Computed values

- Hf2ZrRuN4 (Pmmm), -1.6% biaxial strain in the (001) plane: revTPSS density of states within about 0.2 eV of the Fermi energy 0.345 states/eV per atom